Calculated properties

We ran r²SCAN+rVV10 on a free-standing (001) film of 6 cation layers cut from tetragonal (P42/nmc) Hf0.5Zr0.5O2 (indexed on a 3.6 × 3.6 × 5.2 Å cell, Hf and Zr in alternate planes, with 1 HF taken up on each face per 26 Å² cell) (remark: not checked against measurements; the film left that phase as it relaxed, and what it became depends on the search; the bare film is only metastable) and found that its energy change from the bare film (per HF taken up, negative if favorable) is -2.656 eV.
When a free-standing (101) film of 8 cation layers cut from polar orthorhombic (Pca21) HfO2 (polar axis c, with 3 × (O replaced by NH) on each face per 36 Å² cell) is calculated with r²SCAN on r²SCAN+rVV10 geometries (remark: not checked against measurements; includes the effect of the field from its faces' net charge; the bare film is only metastable; it may have no barrier to the lower form; only metastable), the energy change from the bare film (per O replaced by NH, taking up NH3 and giving off H2O, negative if favorable) is 0.938 eV.